Relaxed structures from a DFT study of Ti on Si's site near the interface of pseudomorphic Si0.75Ge0.25 on Si(001)

They can include metastable forms and reference structures, such as a clean host or a free molecule. Learned potentials proposed many of the starting structures, and made any amorphous part.

A periodic cell (Ge30Si209Ti), relaxed in r2SCAN:
240
Lattice="12.174 0 0 0 12.174 0 0 0 32.9198" pbc="T T T"
Si 7.916 0.595 0.687
Si 11.565 1.851 0.692
Si 3.039 3.028 0.71
Si 6.68 4.282 0.69
Ge 10.344 5.471 0.712
Si 1.831 6.681 0.707
Si 5.47 7.922 0.704
Ge 9.122 9.131 0.711
Ge 0.63 10.306 0.689
Si 4.272 11.561 0.712
Ge 0.016 0.021 2.085
Si 3.664 1.209 2.078
Ge 7.311 2.438 2.082
Si 10.97 3.629 2.103
Si 2.409 4.846 2.059
Si 6.106 6.103 2.054
Si 9.75 7.302 2.115
Si 1.232 8.475 2.104
Si 4.859 9.733 2.085
Si 8.476 10.972 2.086
Ge 4.252 5.486 3.437
Si 7.912 6.701 3.436
Si 1.871 0.597 3.462
Si 5.473 1.786 3.462
Si 9.165 3.02 3.473
Si 0.607 4.265 3.457
Si 11.583 7.882 3.468
Si 3.044 9.124 3.462
Si 6.675 10.342 3.458
Ge 10.313 11.557 3.493
Ge 8.534 4.867 4.849
Si 3.615 7.307 4.839
Si 7.298 8.506 4.79
Si 10.977 9.693 4.821
Si 2.47 10.959 4.822
Si 6.093 12.161 4.839
Si 9.726 1.232 4.887
Ge 1.221 2.421 4.859
Ge 4.874 3.614 4.874
Si 0.009 6.068 4.851
Si 7.897 0.622 6.219
Si 10.387 5.451 6.243
Si 1.828 6.666 6.222
Ge 5.483 7.869 6.203
Ge 9.141 9.067 6.197
Ge 0.625 10.337 6.215
Si 4.266 11.592 6.2
Si 11.55 1.803 6.254
Si 3.037 3.031 6.28
Si 6.712 4.236 6.26
Si 3.66 1.202 7.613
Si 7.311 2.418 7.615
Si 10.977 3.63 7.614
Si 2.435 4.86 7.619
Si 6.087 6.037 7.62
Si 9.73 7.236 7.611
Si 1.22 8.476 7.588
Ge 4.884 9.762 7.604
Ge 8.547 10.958 7.614
Si 12.172 12.169 7.622
Si 1.83 0.582 8.963
Si 5.483 1.825 8.975
Si 9.155 2.999 8.966
Si 0.62 4.243 8.992
Si 4.269 5.423 8.982
Si 7.914 6.632 8.965
Ge 11.561 7.895 9.001
Ge 3.016 9.111 9.017
Si 6.716 10.338 8.997
Si 10.386 11.553 9.023
Si 1.235 2.398 10.315
Si 8.53 4.814 10.308
Ge 6.118 0.001 10.382
Si 9.736 1.192 10.363
Si 4.872 3.621 10.366
Si 0.03 6.053 10.381
Ge 3.677 7.228 10.429
Ge 7.333 8.489 10.369
Si 10.967 9.741 10.413
Si 2.385 10.961 10.376
Ge 11.59 1.777 11.745
Si 3.034 2.962 11.692
Si 6.744 4.197 11.683
Ge 10.325 5.494 11.736
Si 7.952 0.612 11.785
Si 1.814 6.617 11.808
Si 5.54 7.824 11.81
Si 9.149 9.151 11.78
Si 0.625 10.313 11.78
Ge 4.226 11.538 11.773
Si 3.615 1.211 13.148
Si 7.299 2.43 13.122
Si 2.317 4.683 13.083
Si 6.313 5.997 13.094
Si 9.747 7.344 13.141
Si 1.277 8.492 13.142
Ge 10.909 3.631 13.175
Ge 4.901 9.671 13.199
Si 8.534 10.963 13.152
Si 0.013 12.115 13.164
Ti 4.101 5.985 14.155
Si 1.824 0.565 14.519
Ge 5.425 1.936 14.53
Si 9.051 3.072 14.537
Si 0.575 4.223 14.54
Si 7.978 6.739 14.548
Ge 11.584 7.955 14.52
Si 10.35 11.56 14.52
Si 3.048 9.062 14.594
Si 6.728 10.396 14.555
Si 4.777 3.953 15.743
Si 6.062 0.047 15.902
Ge 9.708 1.232 15.908
Ge 1.227 2.41 15.93
Si 8.503 4.899 15.917
Ge 0.012 6.075 15.934
Si 7.31 8.558 15.907
Si 10.947 9.78 15.927
Si 2.437 10.936 15.908
Si 3.642 7.342 16.143
Si 3.101 3.136 17.229
Si 6.62 4.325 17.212
Si 7.86 0.627 17.296
Si 11.544 1.841 17.315
Si 10.316 5.479 17.301
Si 5.524 7.991 17.343
Si 9.126 9.153 17.284
Si 0.602 10.373 17.283
Si 4.252 11.593 17.268
Si 1.789 6.727 17.389
Si 3.655 1.28 18.599
Si 7.261 2.497 18.601
Si 9.727 7.325 18.649
Si 8.503 10.98 18.648
Si 12.166 0.019 18.655
Si 10.94 3.669 18.663
Si 2.429 4.876 18.672
Si 6.088 6.116 18.651
Si 1.179 8.57 18.69
Si 4.877 9.806 18.677
Si 1.833 0.654 19.982
Si 5.468 1.861 19.991
Si 9.093 3.07 19.99
Si 0.595 4.279 20.02
Si 4.258 5.509 20.013
Si 7.906 6.72 20.017
Si 11.533 7.943 20.033
Si 3.038 9.166 20.013
Si 6.697 10.39 20.037
Si 10.333 11.586 20.007
Si 6.084 0.047 21.374
Si 9.717 1.245 21.357
Si 1.208 2.454 21.371
Si 4.863 3.678 21.367
Si 8.513 4.891 21.371
Si 12.163 6.11 21.375
Si 3.644 7.333 21.371
Si 7.294 8.546 21.377
Si 10.93 9.769 21.385
Si 2.432 11 21.358
Si 7.907 0.637 22.736
Si 11.549 1.846 22.721
Si 3.036 3.067 22.727
Si 6.688 4.281 22.731
Si 10.339 5.495 22.732
Si 1.818 6.721 22.729
Si 5.469 7.935 22.734
Si 9.113 9.153 22.745
Si 0.602 10.379 22.72
Si 4.256 11.597 22.726
Si 12.16 0.023 24.087
Si 3.644 1.242 24.09
Si 7.3 2.459 24.096
Si 10.95 3.669 24.091
Si 2.427 4.891 24.088
Si 6.079 6.106 24.091
Si 9.731 7.321 24.093
Si 1.209 8.55 24.084
Si 4.861 9.765 24.087
Si 8.508 10.982 24.099
Si 1.816 0.63 25.446
Si 0.604 4.278 25.449
Si 4.254 5.494 25.448
Si 11.56 7.932 25.448
Si 3.036 9.152 25.445
Si 5.472 1.843 25.45
Si 9.127 3.059 25.454
Si 7.907 6.709 25.452
Si 6.684 10.366 25.454
Si 10.34 11.583 25.453
Si 6.077 0.016 26.813
Si 9.734 1.233 26.816
Si 1.212 2.453 26.811
Si 4.864 3.667 26.809
Si 8.515 4.882 26.814
Si 12.168 6.103 26.809
Si 3.645 7.322 26.803
Si 7.299 8.536 26.809
Si 10.95 9.754 26.811
Si 2.427 10.976 26.806
Si 7.905 0.618 28.171
Si 11.563 1.84 28.174
Si 3.042 3.055 28.17
Si 6.689 4.267 28.172
Si 10.343 5.486 28.17
Si 1.824 6.709 28.167
Si 5.473 7.92 28.163
Si 9.126 9.142 28.171
Si 0.606 10.36 28.167
Si 4.252 11.578 28.172
Si 0.002 0.01 29.529
Si 3.648 1.23 29.535
Si 7.295 2.439 29.534
Si 10.953 3.663 29.538
Si 2.433 4.882 29.527
Si 6.075 6.093 29.527
Si 9.73 7.31 29.526
Si 1.218 8.534 29.528
Si 4.868 9.744 29.521
Si 8.518 10.967 29.532
Si 1.826 0.613 30.895
Si 5.473 1.83 30.902
Si 9.123 3.043 30.892
Si 0.615 4.269 30.891
Si 4.255 5.483 30.897
Si 7.901 6.699 30.883
Si 11.562 7.912 30.878
Si 3.052 9.129 30.888
Si 6.689 10.352 30.887
Si 10.35 11.576 30.886
Si 8.493 4.867 32.238
Si 0.018 6.1 32.245
Si 7.274 8.517 32.241
Si 10.953 9.737 32.221
Si 2.472 10.962 32.24
Si 9.742 1.22 32.259
Si 1.219 2.44 32.255
Si 4.856 3.655 32.263
Si 3.649 7.306 32.264
Si 6.087 12.172 32.258

A periodic cell (Ge30Si209Ti, charge +1, net moment 1 μB), relaxed in r2SCAN:
240
Lattice="12.174 0 0 0 12.174 0 0 0 32.9198" pbc="T T T"
Si 7.916 0.599 0.691
Si 11.565 1.853 0.695
Si 3.039 3.032 0.713
Si 6.682 4.286 0.693
Ge 10.345 5.475 0.717
Si 1.831 6.684 0.711
Si 5.471 7.925 0.708
Ge 9.123 9.135 0.716
Ge 0.63 10.309 0.693
Si 4.271 11.564 0.717
Ge 0.014 0.025 2.089
Si 3.661 1.215 2.082
Ge 7.311 2.443 2.085
Si 10.97 3.633 2.107
Si 2.408 4.85 2.063
Si 6.107 6.108 2.058
Si 9.752 7.309 2.121
Si 1.232 8.48 2.109
Si 4.859 9.738 2.089
Si 8.475 10.978 2.089
Ge 4.25 5.496 3.439
Si 7.913 6.709 3.439
Si 1.866 0.608 3.467
Si 5.471 1.796 3.463
Si 9.164 3.029 3.477
Si 0.604 4.274 3.461
Si 11.582 7.895 3.477
Si 3.041 9.135 3.466
Si 6.673 10.352 3.462
Ge 10.309 11.567 3.497
Si 6.089 0.001 4.84
Si 3.613 7.318 4.841
Si 7.297 8.516 4.792
Si 10.975 9.71 4.83
Si 2.467 10.972 4.824
Si 9.722 1.243 4.892
Ge 1.213 2.433 4.867
Ge 4.87 3.626 4.875
Ge 8.533 4.877 4.853
Si 0.006 6.077 4.856
Si 7.89 0.639 6.222
Si 1.824 6.682 6.224
Ge 5.48 7.883 6.203
Ge 9.137 9.079 6.202
Ge 0.622 10.367 6.223
Si 4.262 11.612 6.201
Si 11.54 1.822 6.266
Si 3.032 3.048 6.281
Si 6.708 4.251 6.261
Si 10.383 5.465 6.25
Si 0.003 0.027 7.642
Si 3.658 1.223 7.616
Si 7.303 2.437 7.618
Si 10.964 3.648 7.63
Si 2.432 4.877 7.62
Si 6.08 6.052 7.621
Si 9.724 7.248 7.619
Si 1.211 8.499 7.582
Ge 4.882 9.782 7.598
Ge 8.54 10.973 7.611
Si 1.838 0.63 8.989
Si 5.476 1.851 8.979
Si 9.133 3.026 8.985
Si 0.615 4.266 8.996
Si 4.262 5.444 8.987
Si 7.902 6.65 8.972
Ge 11.558 7.915 9.001
Ge 3.006 9.141 9
Si 6.71 10.354 8.996
Si 10.378 11.568 9.019
Si 8.484 4.836 10.338
Ge 6.117 0.023 10.373
Si 9.728 1.207 10.357
Si 1.269 2.461 10.354
Si 4.865 3.644 10.377
Si 0.038 6.077 10.38
Ge 3.655 7.264 10.406
Ge 7.307 8.501 10.374
Si 10.952 9.756 10.411
Si 2.381 10.986 10.37
Ge 11.605 1.776 11.719
Si 6.687 4.254 11.745
Ge 10.313 5.533 11.71
Si 7.952 0.624 11.783
Si 3.045 3.078 11.773
Si 1.815 6.651 11.808
Si 5.488 7.86 11.801
Si 9.13 9.156 11.776
Si 0.612 10.338 11.764
Ge 4.223 11.577 11.762
Si 3.627 1.252 13.136
Si 7.319 2.451 13.115
Ge 10.892 3.638 13.107
Si 6.105 6.05 13.124
Si 9.676 7.332 13.143
Si 1.252 8.521 13.115
Si 8.525 10.968 13.148
Si 2.584 4.911 13.185
Ge 4.877 9.707 13.18
Si 0.013 12.131 13.159
Si 0.59 4.244 14.449
Si 1.844 0.571 14.499
Ge 5.473 1.856 14.532
Si 9.08 3.068 14.545
Si 7.872 6.693 14.527
Ge 11.552 7.958 14.487
Si 6.726 10.36 14.544
Si 10.353 11.552 14.509
Si 3.022 9.087 14.559
Ti 2.703 4.962 15.701
Si 4.899 3.791 15.824
Si 3.713 7.243 15.842
Ge 9.722 1.216 15.902
Ge 1.218 2.401 15.914
Si 8.503 4.889 15.904
Ge 12.157 6.084 15.923
Si 7.3 8.524 15.899
Si 10.937 9.768 15.919
Si 2.438 10.94 15.89
Si 6.094 12.166 15.909
Si 7.883 0.597 17.301
Si 11.545 1.835 17.322
Si 3.12 3.002 17.333
Si 6.683 4.27 17.274
Si 10.309 5.457 17.307
Si 1.846 6.773 17.347
Si 5.468 7.915 17.26
Si 9.119 9.129 17.271
Si 0.603 10.373 17.255
Si 4.265 11.546 17.251
Si 7.301 2.444 18.636
Si 6.094 6.101 18.632
Si 9.735 7.313 18.642
Si 4.877 9.737 18.634
Si 8.515 10.948 18.647
Si 0 0 18.653
Si 3.685 1.161 18.676
Si 10.936 3.653 18.67
Si 2.442 4.871 18.671
Si 1.201 8.591 18.682
Si 1.821 0.611 20.013
Si 5.497 1.834 20.02
Si 9.113 3.039 20.021
Si 0.597 4.263 20.01
Si 4.281 5.488 20.01
Si 7.911 6.701 20.007
Si 11.553 7.914 20.013
Si 3.063 9.142 20.014
Si 6.694 10.346 20.01
Si 10.341 11.564 20.006
Si 9.736 1.214 21.373
Si 1.221 2.44 21.371
Si 4.87 3.657 21.375
Si 8.518 4.875 21.37
Si 0.004 6.095 21.373
Si 3.652 7.308 21.373
Si 7.304 8.524 21.372
Si 10.953 9.746 21.374
Si 2.44 10.961 21.378
Si 6.093 12.171 21.374
Si 7.915 0.607 22.737
Si 11.564 1.829 22.728
Si 3.044 3.049 22.733
Si 6.697 4.264 22.735
Si 10.347 5.479 22.728
Si 1.828 6.701 22.734
Si 5.48 7.914 22.732
Si 9.128 9.132 22.735
Si 0.608 10.351 22.732
Si 4.266 11.571 22.735
Si 0.001 0.004 24.092
Si 3.652 1.222 24.093
Si 7.305 2.435 24.093
Si 10.957 3.655 24.091
Si 2.434 4.874 24.094
Si 6.086 6.089 24.095
Si 9.741 7.305 24.092
Si 1.218 8.526 24.094
Si 4.871 9.741 24.092
Si 8.522 10.957 24.098
Si 1.826 0.613 25.453
Si 5.479 1.827 25.452
Si 9.131 3.043 25.452
Si 0.608 4.264 25.453
Si 4.261 5.48 25.453
Si 7.915 6.695 25.452
Si 11.565 7.915 25.454
Si 3.045 9.135 25.452
Si 6.695 10.347 25.455
Si 10.35 11.569 25.455
Si 6.085 0.001 26.813
Si 9.74 1.22 26.817
Si 1.218 2.44 26.815
Si 4.87 3.652 26.812
Si 8.521 4.868 26.813
Si -0.001 6.089 26.815
Si 3.652 7.307 26.81
Si 7.307 8.521 26.813
Si 10.958 9.742 26.814
Si 2.436 10.961 26.812
Si 7.91 0.609 28.173
Si 11.568 1.831 28.177
Si 3.046 3.046 28.174
Si 6.694 4.258 28.174
Si 10.346 5.476 28.173
Si 1.828 6.7 28.172
Si 5.48 7.91 28.168
Si 9.131 9.133 28.174
Si 0.612 10.35 28.172
Si 4.26 11.568 28.175
Si 0.006 0.003 29.532
Si 3.653 1.222 29.537
Si 7.3 2.432 29.537
Si 10.957 3.655 29.542
Si 2.438 4.874 29.532
Si 6.08 6.084 29.532
Si 9.735 7.302 29.529
Si 1.222 8.526 29.533
Si 4.873 9.736 29.526
Si 8.522 10.96 29.535
Si 1.829 0.61 30.897
Si 5.475 1.827 30.905
Si 9.126 3.04 30.896
Si 0.617 4.265 30.895
Si 4.257 5.48 30.901
Si 7.904 6.697 30.887
Si 11.565 7.908 30.881
Si 3.055 9.126 30.892
Si 6.692 10.35 30.891
Si 10.352 11.573 30.889
Si 8.497 4.867 32.242
Si 0.02 6.098 32.249
Si 7.277 8.515 32.245
Si 10.954 9.736 32.224
Si 2.474 10.96 32.243
Si 9.743 1.218 32.262
Si 1.221 2.438 32.258
Si 4.858 3.654 32.267
Si 3.651 7.304 32.269
Si 6.088 12.171 32.261

A periodic cell (Ge30Si209Ti, charge +1, net moment 1 μB), relaxed in r2SCAN:
240
Lattice="12.174 0 0 0 12.174 0 0 0 32.9198" pbc="T T T"
Si 7.913 0.605 0.684
Si 11.563 1.86 0.689
Si 3.038 3.039 0.708
Si 6.679 4.293 0.687
Ge 10.344 5.482 0.71
Si 1.829 6.691 0.707
Si 5.468 7.932 0.704
Ge 9.12 9.141 0.711
Ge 0.627 10.316 0.688
Si 4.267 11.572 0.711
Ge 0.008 0.035 2.084
Si 3.655 1.225 2.077
Ge 7.306 2.453 2.079
Si 10.967 3.645 2.1
Si 2.405 4.86 2.059
Si 6.102 6.117 2.053
Si 9.747 7.318 2.116
Si 1.227 8.491 2.105
Si 4.851 9.749 2.083
Si 8.468 10.987 2.084
Ge 4.247 5.508 3.437
Si 7.908 6.722 3.433
Si 1.861 0.621 3.462
Si 5.467 1.81 3.456
Si 9.161 3.044 3.467
Si 0.603 4.286 3.456
Si 11.579 7.905 3.47
Si 3.037 9.149 3.464
Si 6.664 10.368 3.454
Ge 10.303 11.58 3.49
Si 6.082 0.02 4.836
Ge 8.526 4.891 4.847
Si 3.606 7.334 4.839
Si 7.283 8.534 4.782
Si 10.967 9.725 4.822
Si 2.46 10.991 4.823
Si 9.716 1.263 4.883
Ge 1.206 2.448 4.864
Ge 4.865 3.641 4.873
Si 0.001 6.092 4.852
Si 7.885 0.668 6.212
Si 10.378 5.479 6.24
Si 1.819 6.7 6.223
Ge 5.475 7.901 6.2
Ge 9.123 9.103 6.186
Ge 0.613 10.384 6.217
Si 4.257 11.636 6.199
Si 11.531 1.838 6.261
Si 3.028 3.064 6.278
Si 6.704 4.269 6.258
Si 12.164 0.045 7.639
Si 3.652 1.248 7.623
Si 7.293 2.462 7.623
Si 10.95 3.665 7.627
Si 2.422 4.894 7.618
Si 6.073 6.072 7.619
Si 9.703 7.272 7.593
Si 1.201 8.522 7.579
Ge 4.876 9.808 7.593
Ge 8.541 11.01 7.593
Si 1.828 0.643 8.984
Si 5.469 1.882 8.992
Si 9.125 3.047 8.991
Si 0.604 4.282 8.988
Si 4.256 5.463 8.981
Si 7.9 6.67 8.964
Ge 11.527 7.945 8.971
Ge 3.004 9.168 8.995
Si 6.717 10.398 8.972
Si 10.369 11.594 9.023
Si 8.487 4.866 10.344
Si 12.158 6.107 10.336
Ge 7.332 8.557 10.332
Ge 6.11 0.049 10.375
Si 9.718 1.232 10.372
Si 1.232 2.467 10.35
Si 4.851 3.681 10.398
Ge 3.657 7.29 10.395
Si 10.949 9.78 10.406
Si 2.376 11.011 10.379
Ge 11.582 1.803 11.748
Ge 10.319 5.519 11.735
Si 1.757 6.73 11.721
Si 5.514 7.956 11.732
Si 7.936 0.65 11.795
Si 3.009 3.089 11.765
Si 6.69 4.306 11.758
Si 9.139 9.176 11.777
Si 0.609 10.354 11.767
Ge 4.221 11.61 11.771
Si 7.286 2.483 13.137
Si 2.231 4.913 13.075
Si 6.233 6.227 13.091
Si 9.741 7.362 13.142
Si 1.263 8.544 13.121
Si 3.587 1.274 13.159
Ge 10.902 3.649 13.176
Ge 4.876 9.737 13.184
Si 8.524 10.988 13.155
Si 0.004 12.14 13.162
Ti 4.434 4.95 14.168
Si 1.834 0.53 14.523
Si 9.062 3.061 14.548
Si 0.579 4.218 14.541
Si 7.981 6.735 14.548
Ge 11.597 7.941 14.509
Si 10.356 11.548 14.52
Ge 5.442 1.887 14.56
Si 3.073 8.993 14.556
Si 6.731 10.371 14.552
Si 3.749 7.024 15.735
Ge 9.714 1.211 15.915
Ge 1.232 2.38 15.921
Si 8.516 4.885 15.917
Ge 0.024 6.059 15.939
Si 7.312 8.532 15.915
Si 10.954 9.758 15.921
Si 2.454 10.869 15.881
Si 6.072 12.169 15.931
Si 4.878 3.647 16.179
Si 1.939 6.649 17.239
Si 5.458 7.837 17.201
Si 7.885 0.582 17.311
Si 11.561 1.802 17.32
Si 10.335 5.45 17.302
Si 9.14 9.116 17.28
Si 0.627 10.323 17.268
Si 4.25 11.517 17.269
Si 3.028 2.973 17.389
Si 6.772 4.25 17.368
Si 9.744 7.291 18.647
Si 1.255 8.474 18.601
Si 4.873 9.671 18.598
Si 3.648 1.137 18.688
Si 7.338 2.403 18.695
Si 10.957 3.633 18.667
Si 2.439 4.851 18.674
Si 6.101 6.092 18.658
Si 8.518 10.928 18.652
Si 0.008 12.138 18.651
Si 1.819 0.562 20.037
Si 5.484 1.795 20.02
Si 9.157 3.009 20.047
Si 0.612 4.244 20.024
Si 4.279 5.455 20.016
Si 7.926 6.687 20.019
Si 11.597 7.882 19.98
Si 3.055 9.101 19.988
Si 6.686 10.302 19.988
Si 10.354 11.535 20.007
Si 9.76 1.18 21.389
Si 1.222 2.411 21.375
Si 4.877 3.628 21.375
Si 8.528 4.853 21.375
Si 0.002 6.073 21.374
Si 3.658 7.285 21.366
Si 7.308 8.505 21.378
Si 10.972 9.705 21.355
Si 2.439 10.911 21.377
Si 6.093 12.135 21.362
Si 7.92 0.576 22.727
Si 11.58 1.802 22.744
Si 3.049 3.025 22.732
Si 6.704 4.24 22.733
Si 10.353 5.464 22.735
Si 1.833 6.679 22.73
Si 5.482 7.894 22.731
Si 9.145 9.11 22.725
Si 0.612 10.317 22.733
Si 4.267 11.54 22.728
Si 3.657 1.198 24.086
Si 7.31 2.41 24.086
Si 10.961 3.636 24.093
Si 2.437 4.854 24.089
Si 6.089 6.069 24.09
Si 9.742 7.289 24.094
Si 1.218 8.5 24.097
Si 4.874 9.721 24.092
Si 8.533 10.935 24.092
Si 0.011 12.15 24.096
Si 5.484 1.81 25.446
Si 9.134 3.026 25.449
Si 4.264 5.464 25.449
Si 6.703 10.331 25.449
Si 1.835 0.594 25.452
Si 0.613 4.25 25.452
Si 7.916 6.681 25.451
Si 11.567 7.898 25.456
Si 3.047 9.118 25.45
Si 10.356 11.552 25.454
Si 9.743 1.207 26.814
Si 1.221 2.425 26.81
Si 4.872 3.638 26.805
Si 8.521 4.854 26.809
Si 0 6.075 26.815
Si 3.653 7.293 26.807
Si 7.308 8.508 26.811
Si 10.96 9.728 26.814
Si 2.44 10.947 26.812
Si 6.09 12.161 26.808
Si 7.913 0.601 28.169
Si 11.57 1.823 28.172
Si 3.049 3.038 28.168
Si 6.694 4.25 28.169
Si 10.346 5.466 28.171
Si 1.83 6.691 28.169
Si 5.481 7.903 28.165
Si 9.133 9.125 28.172
Si 0.615 10.343 28.17
Si 4.265 11.559 28.172
Si 3.654 1.216 29.532
Si 7.299 2.427 29.532
Si 10.957 3.648 29.538
Si 2.438 4.868 29.527
Si 6.079 6.079 29.527
Si 9.734 7.296 29.526
Si 1.222 8.521 29.529
Si 4.873 9.731 29.524
Si 8.521 10.955 29.532
Si 0.006 12.172 29.528
Si 1.829 0.61 30.892
Si 5.475 1.827 30.9
Si 9.125 3.039 30.892
Si 0.617 4.265 30.89
Si 4.257 5.48 30.896
Si 7.903 6.696 30.883
Si 11.565 7.908 30.877
Si 3.054 9.126 30.889
Si 6.693 10.349 30.888
Si 10.352 11.573 30.885
Si 8.494 4.869 32.237
Si 0.018 6.101 32.244
Si 7.274 8.517 32.242
Si 10.951 9.738 32.22
Si 2.47 10.964 32.238
Si 6.084 0 32.257
Si 9.741 1.221 32.258
Si 1.219 2.441 32.253
Si 4.856 3.656 32.261
Si 3.648 7.306 32.264
